Task: estimate the HSE06 result for SrCu2P (space group I-4m2).
Answer: D(E) averaged from about 0.2 eV below to about 0.2 eV above E_F 0.417 states/eV per atom and avg. Fermi velocity v_F 4.494 10⁵ m/s

Q: What does vdW-DF3-opt1 give for Ga3AlBSb5 (space group R3m)?
A: The D(E) averaged from about 0.2 eV below to about 0.2 eV above E_F is 0.035 states/eV per atom.

Task: estimate the HSE06 result for L12 MnNi3 (space group Pm-3m).
Answer: D(E) averaged from about 0.2 eV below to about 0.2 eV above E_F 0.305 states/eV per atom, spin polarization P close to the Fermi level -22.28 % and maximum atom-resolved spin moment 3.945 μB
Measurements on it find an ordered moment of 3.2 μB (for Mn, ordered alloy).

Q: What does r2SCAN give for Zn4OTe3 (space group P-43m) (+1.5% biaxial strain parallel to (001)) (remark: doubtful)?
A: The D(E) averaged from about 0.2 eV below to about 0.2 eV above E_F is 0.128 states/eV per atom.